Simulation summary

HfZrTiN<sub>3</sub> (I4mm, no. 107), +1.5% biaxial strain parallel to (100) / GGA-PBE / N(E) within ~0.2 eV of E<sub>F</sub>: 0.350 states/eV per atom
PtNi<sub>5</sub> (P2/m, no. 10) / WC / N(E) within ~0.2 eV of E<sub>F</sub>: 1.693 states/eV per atom / spin polarization P close to the Fermi level: -73.58 % / highest spin moment of any atom: 0.737 μ_B
FeCoO4, sheet, +2% biaxial strain in its plane / GGA-PBE / N(E) within ~0.2 eV of E<sub>F</sub>: 0.572 states/eV per atom / spin polarization P close to the Fermi level: -86.42 % / highest spin moment of any atom: 1.978 μ_B
Ga<sub>2</sub>NSb (P3m1, no. 156) / revPBE+D3(BJ) / N(E) within ~0.2 eV of E<sub>F</sub>: 0.347 states/eV per atom
hcp rhenium / GGA-PBE / N(E) within ~0.2 eV of E<sub>F</sub>: 0.787 states/eV per atom / G<sub>VRH</sub>: 178.2 GPa / VRH Young's modulus: 461.5 GPa / c<sub>11</sub>: 621.5 GPa / c<sub>12</sub>: 276.6 GPa / c<sub>13</sub>: 223.8 GPa [experiment: shear modulus = 180 GPa (polycrystal), Young's modulus = 466 GPa (hcp), C11 = 613 GPa (hcp, single crystal), C12 = 275.3 GPa (hexagonal, single crystal, 298 K), C13 = 206 GPa (single crystal, 298 K)]
InSb (Fm-3m), on the lattice of InAs / DFT-LDA / N(E) within ~0.2 eV of E<sub>F</sub>: 0.476 states/eV per atom / Fermi-surface average of v<sub>F</sub>: 11.62 10⁵ m/s
yttrium dicarbide (YC<sub>2</sub>) (P6/mmm, no. 191), constrained to the YB<sub>2</sub> lattice / r²SCAN / N(E) within ~0.2 eV of E<sub>F</sub>: 0.413 states/eV per atom
zirconium(IV) telluride (ZrTe<sub>2</sub>) (P-3m1, no. 164), at a pressure of 6 GPa / PBE+D3(BJ) / N(E) within ~0.2 eV of E<sub>F</sub>: 0.393 states/eV per atom / Fermi-surface average of v<sub>F</sub>: 5.810 10⁵ m/s / direction-averaged Drude plasma frequency: 4.001 eV / ω<sub>p</sub> (basal plane): 4.558 eV / intraband plasma energy for polarisation parallel to the c axis: 2.546 eV / orientation-averaged ρλ product: 20.39 10⁻¹⁶ Ω m²